| crystal | space group | system | theory | remark | result |
|---|---|---|---|---|---|
| intermetallic NbPt | #38 | +1% uniaxial deformation along [001] | DFT (PBEsol) | - | density of states within about 0.2 eV of the Fermi energy 1.117 states/eV per atom; E_strained − E_unstrained 1.075 meV per atom; uniaxial normal stress (compression negative) 1.805 GPa |
| titanium selenide TiSe | #194 | -0.5% uniaxial deformation along [0001] | LDA (VWN) | - | density of states within about 0.2 eV of the Fermi energy 0.587 states/eV per atom; mean Fermi speed 2.449 10⁵ m/s |
| tantalum tungsten vanadium carbide TaWVC₃ | #146 | - | HSE06 hybrid DFT | - | density of states within about 0.2 eV of the Fermi energy 0.600 states/eV per atom |
| zirconium tantalum silicide ZrTaSi | #139 | sheared by +4.5% between the [001] and [100] axes | SG4 | - | density of states within about 0.2 eV of the Fermi energy 0.505 states/eV per atom; E_strained − E_unstrained 10.00 meV per atom; τ 3.997 GPa |
| CsCl-type TiRu | - | -4.5% uniaxial deformation along [111] | DFT-LDA | - | density of states within about 0.2 eV of the Fermi energy 0.266 states/eV per atom; mean Fermi speed 7.464 10⁵ m/s; E_strained − E_unstrained 24.88 meV per atom; uniaxial normal stress (compression negative) -13.21 GPa |
| HfPtSe₃Te | #156 | ε_biax = +1.5% in the (0001) plane | LDA (VWN) | - | density of states within about 0.2 eV of the Fermi energy 0.165 states/eV per atom |
| intermetallic Ba₂AuCu | #160 | -1.2% uniaxial deformation along [11̄00] | HSEsol | - | density of states within about 0.2 eV of the Fermi energy 0.513 states/eV per atom; mean Fermi speed 3.698 10⁵ m/s; E_strained − E_unstrained 0.680 meV per atom; uniaxial normal stress (compression negative) -0.445 GPa |
| YRu₂GeSi | #107 | ε_biax = +1% in the (001) plane | optB86b-vdW | doubtful: the average over energy may be far from the value at the Fermi level itself, and can even change the other way | density of states within about 0.2 eV of the Fermi energy 0.503 states/eV per atom |
| copper hafnium antimonide CuHf₂Sb₃ | #115 | - | DFT (PBEsol) | - | density of states within about 0.2 eV of the Fermi energy 0.565 states/eV per atom |
| Au2AgZn | P4/mmm | at 4 GPa | HISS | - | density of states within about 0.2 eV of the Fermi energy 0.234 states/eV per atom; mean Fermi speed 11.72 10⁵ m/s |
| intermetallic TiMo | #139 | - | SG4 | - | density of states within about 0.2 eV of the Fermi energy 1.318 states/eV per atom |
| CsCl-type FeSi | - | ε_biax = +2% in the (111) plane | MS0 | - | density of states within about 0.2 eV of the Fermi energy 0.081 states/eV per atom; E_strained − E_unstrained 8.763 meV per atom; mean in-plane stress (negative in compression) 6.975 GPa |